{"formula": "Zr₆Ga₂B", "sg": "P6̄2m", "xc": "r2SCAN meta-GGA", "imaginary part of the dielectric constant due to interband transitions at 0.5 eV": 50, "imaginary part of the dielectric constant due to interband transitions at 0.75 eV": 24, "imaginary part of the dielectric constant due to interband transitions at 1 eV": 18, "imaginary part of the dielectric constant due to interband transitions at 1.25 eV": 26, "imaginary part of the dielectric constant due to interband transitions at 1.5 eV": 31, "imaginary part of the dielectric constant due to interband transitions at 2 eV": 17}
{"formula": "CsTl(SO₄)₂", "sg": "R3̄", "xc": "r2SCAN meta-GGA", "cesium electric field gradient (V_zz) [×10²¹ V/m²]": 5.92, "electric field gradient asymmetry η at the cesium nucleus": 0.00, "magnitude of the Cs quadrupole coupling constant [MHz]": 0.491, "highest-frequency Cs NQR line [MHz]": 0.105, "thallium electric field gradient (V_zz) [×10²¹ V/m²]": -3.04, "electric field gradient asymmetry η at the thallium nucleus": 0.00}
{"formula": "LaBiCu₂O₂Te₂", "sg": "P4mm", "xc": "HSE06 hybrid DFT", "theoretical bandgap energy [eV]": 0.66}
{"formula": "Cs₂RbV₃F₁₂", "sg": "P1̄", "xc": "HSE06 hybrid DFT", "theoretical bandgap energy [eV]": 3.34}
{"formula": "FeSbO₄ (iron(III) antimonate)", "sg": "Cmmm", "xc": "r2SCAN+U", "m*_DOS (electrons) [m0]": 0.56, "effective density of states for electrons at T = 300 K [per cm³]": 1e+19, "splitting between the lowest CB and the next like-spin CB [eV]": 0.48, "m_h* [m0]": 2.6, "valence-band density-of-states effective mass [m0]": 5.0, "N_V (300 K) [per cm³]": 2.8e+20}
{"formula": "NaCoPu2O8", "sg": "Cmmm", "xc": "r2SCAN meta-GGA", "net spin moment [μB/atom]": 0.00}
{"formula": "Cs₂SnSe₃", "sg": "C2/m", "xc": "r2SCAN with spin–orbit coupling", "valence-band spin splitting [meV]": 0.00, "valence-band spin-splitting coefficient α [eV Å]": 0.00, "energy separation of the spin-split conduction bands [meV]": 0.00, "linear spin-splitting coefficient of the conduction band [eV Å]": 0.00}
{"formula": "CaLa2HfO6", "sg": "P21/c", "xc": "r2SCAN meta-GGA", "energy offset between the first and second valence bands [eV]": 0.00}
{"formula": "Fe(AsF3)2(AsF6)2", "sg": "P21/c", "xc": "r2SCAN+U+rVV10", "elastic constant C11 [GPa]": 42.5, "elastic constant C12 [GPa]": 12.0, "elastic constant C13 [GPa]": 11.3, "elastic constant C22 [GPa]": 24.1, "elastic constant C23 [GPa]": 11.9, "elastic constant C33 [GPa]": 43.7}
{"formula": "NbNiSe₃", "sg": "P2₁/m", "xc": "r2SCAN+rVV10", "nickel electric field gradient (V_zz) [×10²¹ V/m²]": -2.81, "electric field gradient asymmetry η at the nickel nucleus": 0.02, "magnitude of the Ni quadrupole coupling constant [MHz]": 11.0, "highest-frequency Ni NQR line [MHz]": 5.51, "niobium electric field gradient (V_zz) [×10²¹ V/m²]": 6.08, "electric field gradient asymmetry η at the niobium nucleus": 0.38}
{"formula": "Y₅PtSb₂", "sg": "Pnma", "xc": "r2SCAN+rVV10", "average Bader volume of Y [Å3]": 18.7, "average Bader volume of Pt [Å3]": 39.9, "average Bader volume of Sb [Å3]": 41.6}
{"formula": "SrMgPdAg", "sg": "R3m", "xc": "r2SCAN meta-GGA", "spectral reflectance R(λ) at 450 nm [%]": 52, "spectral reflectance R(λ) at 550 nm [%]": 65, "spectral reflectance R(λ) at 633 nm [%]": 68, "spectral reflectance R(λ) at 650 nm [%]": 68}
{"formula": "Sc₂MnRh₉", "sg": "P4/mmm", "xc": "r2SCAN meta-GGA", "scandium electric field gradient (V_zz) [×10²¹ V/m²]": 0.04, "electric field gradient asymmetry η at the scandium nucleus": 0.90, "magnitude of the Sc quadrupole coupling constant [MHz]": 0.225, "highest-frequency Sc NQR line [MHz]": 0.044, "manganese electric field gradient (V_zz) [×10²¹ V/m²]": 0.32, "electric field gradient asymmetry η at the manganese nucleus": 0.69}
{"formula": "V₁₃Mo₂", "sg": "P1̄", "xc": "r2SCAN meta-GGA", "PDOS(E_F) of vanadium 3d orbitals per eV per atom of V": 0.98, "PDOS(E_F) of molybdenum 4d orbitals per eV per atom of Mo": 0.46}
{"formula": "Y₃SnSe₂", "sg": "C2/c", "xc": "r2SCAN+rVV10", "unscreened plasma energy of the conduction electrons [eV]": 3.70, "position of the lowest plasmon resonance [eV]": 15.07, "α_s (opaque sample) [%]": 60, "VLT (10 nm film) [%]": 42, "width of the hyperbolic frequency range [eV]": 0.00, "average imaginary part of the interband relative permittivity (800–2500 nm)": 6.9}
{"formula": "YZnAsS", "sg": "R3̄m", "xc": "r2SCAN meta-GGA", "4d-projected electron count per Y site in the occupied bands": 1.8, "3d-projected electron count per Zn site in the occupied bands": 10, "Zn 3d-band center vs. VBM (occupied states) [eV]": -7.34, "4s-projected electron count per As site in the occupied bands": 1.7, "As 4s-band center vs. VBM (occupied states) [eV]": -10.98, "4p-projected electron count per As site in the occupied bands": 4.5}